Calculated properties

With DFT-LDA, we obtain for wurtzite ZnO with Cd on 25% of the cation sites ((0001) film at +3% biaxial strain, one quasi-random Zn36Cd12O48 cell, single domain) (remark: the same calculation in r2SCAN+rVV10 missed its lab check; the gap is narrow, which makes responses unsure) a substrate-clamped piezoelectric constant d33,f in the out-of-plane direction of 13.83 pm/V.

Calculations on cation-codoped polar orthorhombic ZrO2 containing La (6.25% of cation sites) and Ta (6.25% of cation sites) ((001)-oriented film, ε = 0% (biaxial), one Zr28La2Ta2O64 special quasirandom structure, monodomain, x1 along the long cell axis, x3 along P referenced to fluorite) with r2SCAN meta-GGA (remark: not checked against measurements) yield a substrate-clamped piezoelectric constant d33,f in the out-of-plane direction of -4.80 pm/V.

With DFT (PBEsol), we obtain for wurtzite GaN with Sc on 50% of the cation sites ((0001) film at -3% biaxial strain, one quasi-random Ga24Sc24N48 cell, single domain) (remark: the same calculation in r2SCAN+rVV10 missed its lab check) a substrate-clamped piezoelectric constant d33,f in the out-of-plane direction of 5.94 pm/V.

With r2SCAN meta-GGA, we obtain for polar orthorhombic (Pca21) Hf0.5Zr0.5O2 with Sr on 6.25% of the cation sites and compensating vacancies on 3.12% of the O sites ((001) film at 0% biaxial strain, one quasi-random Hf15Zr15Sr2O62 cell, single domain, axis 1 the long one and 3 along the polarization as counted from fluorite) (remark: not checked against measurements) a substrate-clamped piezoelectric constant d33,f in the out-of-plane direction of -3.72 pm/V.

Calculations on wurtzite GaN with Sc on 25% of the cation sites ((0001) film at +1% biaxial strain, one quasi-random Ga36Sc12N48 cell, single domain) with DFT-LDA (remark: the same calculation in r2SCAN+rVV10 missed its lab check) yield a substrate-clamped piezoelectric constant d33,f in the out-of-plane direction of 7.66 pm/V.

With DFT (PBEsol), we obtain for vacancy-compensated Mg-doped Pca2₁ ZrO2, Mg on 3.12% of cation sites and vacancies on 1.56% of O sites ((111)-oriented film, ε = -3% (biaxial), one Zr31MgO63 special quasirandom structure, monodomain, x1 along the long cell axis, x3 along P referenced to fluorite) (remark: not checked against measurements) a substrate-clamped piezoelectric constant d33,f in the out-of-plane direction of -5.24 pm/V.

Calculations on cation-codoped polar orthorhombic Hf0.5Zr0.5O2 containing La (12.5% of cation sites) and Ta (12.5% of cation sites) (zero external stress, one Hf12Zr12La4Ta4O64 SQS supercell, one domain, index 1 for the long axis and 3 for the polar axis, pointing along P relative to fluorite) with DFT-LDA (remark: not checked against measurements) yield a film piezoelectric modulus d33,f under substrate clamping, along c of -6.48 pm/V.

Calculations on Ce-substituted Pca2₁ ZrO2, 12.5% of cation sites ((111)-oriented film, ε = 0% (biaxial), one Zr28Ce4O64 special quasirandom structure, monodomain, x1 along the long cell axis, x3 along P referenced to fluorite) with r2SCAN meta-GGA (remark: not checked against measurements) yield a substrate-clamped piezoelectric constant d33,f in the out-of-plane direction of -2.92 pm/V.